Within ωB97M-V/SMD//B3LYP-D4, aq. ClO⁻ oxidation of Si(SiH₃)F₂-SiH₃ (Si-Si bond, Si cluster model) (with 3 extra water molecules treated explicitly, 1 mol L⁻¹ etchant, oxidation via a multistep mechanism) (remark: this method missed its lab check) is found to have a complexation free energy at 25 °C (reactant complex minus separated reactants) of 28.9 kJ/mol, a Gibbs free energy of the intermediate (adduct) relative to the separated reactants at 25 °C of -15.6 kJ/mol, a Gibbs energy of the second transition state relative to the separated reactants (Si-O forms, Si-Si breaks and O-Cl breaks, 25 °C) of 10.3 kJ/mol and a G(product complex) − G(separated reactants) at 25 °C of -511.2 kJ/mol.

A vacancy of Ge next to interstitial O in diamond-cubic Ge [Fd-3m] (at the measured lattice, charge -1, spin 1/2, about Cs symmetry, nucleus: Ge with 3 Ge at 2.46 to 2.55 Å, 3.19 Å from the atom with the most spin) was studied in PBEsol on HSE06 geometries (remark: probably depends on the cell's size; sensitive to the k-mesh; the isotropic part lacks core polarization), where its isotropic component of the germanium-73 hyperfine tensor equals -176 MHz and its ⁷³Ge anisotropic hf coupling A_aniso (A∥ = A_iso + 2A_aniso) equals -3.71 MHz.

Within r2SCAN, substitutional Zr solute on the Mo site at a coherent (112) twin boundary in Mo [Im-3m, #229] is found to have a QTAIM charge of Zr in the site adjacent to the fault plane of 1.23 e, a distance between zirconium and its closest atom, for Zr on the site nearest the fault plane of 2.796 Å, a Bader charge of Zr far from the fault of 1.20 e, a nearest-neighbor distance of Zr far from the fault of 2.777 Å and a relaxation volume far from the fault of 4.8 Å3.

CoSi [P213] (0.2 at.% excess Co) was studied in r²SCAN + transition-state theory with r²SCAN vibrations (remark: this method missed its lab check on diffusion in compounds; a lower path may exist), where its local Arrhenius slope at 300 °C, as an activation energy, of the net-transport (not tracer) diffusivity of Si equals 1.90 eV and its diffusion activation volume of Si, net mass transport rather than tracer equals 1.15 atomic volumes.

Within transition-state theory on rev-vdW-DF2//r²SCAN+rVV10, the reaction O-H* + AlMe3 → O-AlMe2* + CH4 (AlMe3 = trimethylaluminium) on TiN(111) covered by a complete O layer continuing the N sublattice, with H on one third of the O atoms (0.93 nm² supercell, gas pressure 10 Pa) (remark: this method missed its lab check on sticking probabilities) is found to have a log10(net TOF / s⁻¹) at 150 °C, without competing reactions of 4.5, a log10(net TOF / s⁻¹) at 250 °C, without competing reactions of 4.4, a log10(net TOF / s⁻¹) at 350 °C, without competing reactions of 4.4 and a log10(net TOF / s⁻¹) at 450 °C, without competing reactions of 4.4.

gaseous SnMe3(O2CH) (name: (formato)trimethyltin) was studied in ωB97M-V//ωB97X-D3(BJ), where its cation relaxation energy (E_relaxed − E_neutral geometry) equals -1.42 eV.

Within transition-state theory on rev-vdW-DF2 with r²SCAN+rVV10's prefactor, a single Ru adatom on monolayer h-BN (remark: the same calculation in r2SCAN+rVV10 missed its lab check on barriers) is found to have a jump rate per path along the easiest diffusion direction at 25 °C of 4.3e+06 s⁻¹, a jump rate per path along the easiest diffusion direction at 100 °C of 6.5e+07 s⁻¹, a jump rate per path along the easiest diffusion direction at 250 °C of 1.4e+09 s⁻¹ and a jump rate per path along the easiest diffusion direction at 400 °C of 8e+09 s⁻¹.

A vacant silicon site (Va_Si) in zinc-blende Si₀.₅Ge₀.₅ (atomically ordered alloy, net charge -1, electron spin 3/2, point symmetry close to -43m) was studied in r²SCAN on HSE06 geometries, where its integrated spin density summed over all Ge sites equals 1.98 electrons and its integrated spin density summed over all Si sites equals 1.02 electrons.

An In atom (bonded to 5 O; 2.77 Å from the defect) at interstitial H (charge +1; as a hydroxyl; nearest metals Zn at 2.2 Å, Zn at 2.5 Å, In at 2.6 Å, In at 2.8 Å and In at 2.8 Å) in amorphous In-Ga-Zn oxide (In:Ga:Zn = 1:1:2) was studied in r2SCAN (remark: not checked against measurements; a learned potential made the glass; without the cell's charged background, about 0.2 eV higher per unit of positive charge; with the core hole its sign may differ), where its initial-state contribution to the In 1s binding energy shift from the average over In atoms in the defect-free film equals -0.24 eV and its initial-state chemical shift of the In 1s XPS binding energy from the same atom's defect-free value equals 0.28 eV.

gaseous BCl3(NHMe2) (name: trichloro(dimethylamine)boron) was studied in binary-encounter-Bethe (BEB) theory on Hartree-Fock orbitals with an ωB97M-V threshold (remark: not checked against measurements), where its total electron-impact ionization cross section at 12 eV equals 0.345 Å², its total electron-impact ionization cross section at 15 eV equals 2.21 Å², its total electron-impact ionization cross section at 20 eV equals 6.29 Å², its total electron-impact ionization cross section at 30 eV equals 12.3 Å², its total electron-impact ionization cross section at 50 eV equals 17.5 Å² and its total electron-impact ionization cross section at 70 eV equals 18.6 Å².

Within r²SCAN+rVV10 on r²SCAN geometries, interstitial Li in amorphous Nb₂O₅ (charge state q = +1, arithmetic mean over cells) (remark: not checked against measurements; a learned potential made the glass) is found to have an activation barrier for moving 10 Å from the ground-state site of 0.83 eV.

Within rev-vdW-DF2, CH₂C(O)NC/Ru(10-15) (remark: this method missed its lab check) is found to have an E_f (vs. CH₄(g), NH₃(g), H₂O(g), H₂(g)) of 2.92 eV.

the gas-phase dissociative electron attachment e⁻ + 1,4-C6H4(NH2)2 → C6H6N⁻ (SMILES Nc1cc[c]cc1) + NH2 (parent molecule: 1,4-diaminobenzene) was studied in B2GP-PLYP-D3(BJ)//ωB97X-D3(BJ) (remark: not checked against measurements), where its thermodynamic threshold energy at 0 K equals 3.41 eV.

yttrium-doped wurtzite AlN (33.3% of cation sites) ((0001)-oriented film at -2% biaxial strain, single Al₃₂Y₁₆N₄₈ special quasirandom structure) was studied in LDA (remark: not checked against measurements), where its vL along c at constant D equals 8.07 km s⁻¹.

dissociative ionization of gaseous HOF into OF + H⁺ + 2 e⁻ by electron impact was studied in r²SCAN-D4//ωB97X-D3(BJ) (remark: not checked against measurements), where its thermodynamic threshold energy at 0 K equals 17.59 eV.

HfO₂ in the polar orthorhombic Pca2_1 phase ((011)-oriented film under 0% epitaxial (biaxial) strain, coherent polarization switching through the tetragonal phase) was studied in PBEsol (remark: the same calculation in r2SCAN+rVV10 missed its lab check; real films switch at far lower fields), where its theoretical intrinsic coercivity from the steepest slope of the polarization-reversal path, forward equals 17.9 MV/cm and its homogeneous-switching coercive field from the path's steepest slope, backward equals 17.8 MV/cm.

The vacancy–vacancy complex (Va_O–Va_O) in corundum (Al₂O₃) (charge -1, spin 1/2, about Ci symmetry, nucleus: O with 4 Al at 1.84 to 1.97 Å, 3.04 Å from the atom with the most spin, mean of 2 alike) was studied in DD-PBE0 on HSE06 geometries, where its isotropic hyperfine interaction with the oxygen-17 nucleus equals -19.8 MHz, its electron–nuclear dipolar coupling constant T for ¹⁷O (A∥ = A_iso + 2T) equals -1.76 MHz, its quadrupolar coupling constant χ of oxygen-17 equals 2.16 MHz and its integrated spin magnetization in the atom's Voronoi volume equals 0.014 electrons.

the reaction Co(CH3NC(CH3)NCH2)(Me-amd)* → Co(Me-amd)* + CH3NC(CH3)NCH2* on Al/Co-terminated CoAl(110) (Me-amd: N,N'-dimethylacetamidinate) was studied in optB88-vdW//rev-vdW-DF2 (remark: the same calculation in rev-vdW-DF2 missed its lab check; only an estimate, as no saddle converged), where its activation barrier relative to the adsorbed reactant equals 0.39 eV.

Al₀.₆₇Sc₀.₃₃N in the zinc blende structure with magnesium occupying 4.17% of the cation sites and oxygen 4.17% of the anion sites (unstressed, disorder represented by a single Al₃₀Sc₁₆Mg₂N₄₆O₂ quasirandom cell) was studied in LDA (remark: not checked against measurements), where its E − Ewz equals 113.7 meV per formula unit.

Within rev-vdW-DF2, the reaction Cu(acac)* + H* → Cu* + Hacac* on Al-terminated θ-CuAl2(001) (Hacac: acetylacetone (enol), acac: acetylacetonate) (remark: this method puts whole depositions too far uphill; the surface itself rearranges) is found to have an energy of reaction with all species adsorbed separately of 0.58 eV.

Within r2SCAN, cubic SiC (3C, F-43m) doped with 4.5×10²⁰ cm⁻³ As (0.926% of the C sites) (ordered neutral dopants, r2SCAN lattice parameters of the pristine host, site symmetry -43m) (remark: not checked against measurements) is found to have a ⟨dNN⟩ around As of 2.197 Å, a distance of As from the ideal lattice position of 0.00 Å and an average bond length of the replaced host atom before doping of 1.887 Å.

the process VO(g) + e⁻ → V(g) + O⁺(g) + 2e⁻ was studied in PBE0-D3(BJ)//ωB97X-D3(BJ) (remark: not checked against measurements; a ground state's spin is unsure), where its thermodynamic threshold energy at 0 K equals 20.42 eV.

The initial uptake of MoCl5 after the inhibitor aniline (100 Pa; a full layer wherever it stays) on bare NiSi(010), in the setting Pnma, whose b is the shortest axis versus amorphous SiO2 with 4.1 OH per nm² (precursor at 10 Pa) was studied in transition-state theory on optB88-vdW//r²SCAN+rVV10 (no better than guessing on published processes) (remark: r2SCAN+rVV10 missed its lab check on sticking probabilities; first steps on ideal surfaces, not a film's selectivity; one patch of a glass that a learned potential made; the limits are for a further step that takes 1 s or no time; the slab has a lower form; this approach missed its lab check on selectivity; uptake on NiSi(010) is rough; uptake on SiO2 may be too low), where its lower limit of log10 of the uptake rate on NiSi(010) over that on SiO₂ at 400 °C equals -1.4, its lower limit of log10 of the uptake rate on NiSi(010) over that on SiO₂ at 550 °C equals -3.7, its upper bound of the log10 uptake-rate ratio of NiSi(010) to SiO₂ at 400 °C equals 0.4 and its upper bound of the log10 uptake-rate ratio of NiSi(010) to SiO₂ at 550 °C equals 1.0.

Within HSE06, C on O's site next to interstitial H in monoclinic ZrO2 [P21/c] (charge 0, spin 1/2, on the O site with 3 Zr at a mean 2.09 Å, about C1 symmetry, nucleus: O with 4 Zr at 2.16 to 2.27 Å, 2.88 Å from the atom with the most spin) (remark: this charge is never the stable one) is found to have a ¹⁷O principal hyperfine coupling constant (smallest in magnitude) of -7.70 MHz, an intermediate-magnitude principal value of the ¹⁷O hyperfine tensor of -7.71 MHz, an oxygen-17 hyperfine interaction tensor eigenvalue farthest from zero of -20.4 MHz and a core-polarization contribution to the ¹⁷O isotropic hyperfine coupling constant of 3.21 MHz.